First-principles data

ordered Ga₀.₅Al₀.₅As₀.₅Sb₀.₅ (space group Pmm2, #25), under 3 GPa by r2SCAN meta-GGA => maximum first-shell bond length around arsenic 2.471 Å, volume strain ε_V -4.269 %
ordered Sc₀.₂₅Ga₀.₂₅Al₀.₅N (space group P3m1, #156), under 1.5 GPa by HSE06+BSE => binding energy E_bind of the lowest momentum-direct exciton 0.357 eV, photon energy of the first optically allowed exciton resonance 3.924 eV, index of refraction n at a wavelength of 589 nm accounting for electron-hole attraction 2.417
SrHfPd₂ (space group P4/mmm, #123) by r2SCAN meta-GGA => unit cell dimension a 3.402 Å, c-axis lattice parameter 7.487 Å, ρ 9.179 g/cm^3, mean nearest-neighbour distance 2.933 Å
silicon carbide (SiC) (space group P4₂/mnm, #136), biaxially strained by +1.6% in the (001) plane, cell otherwise fixed by r2SCAN meta-GGA => elastic strain energy 8.555 meV/atom, mean biaxial stress (tension positive) 7.849 GPa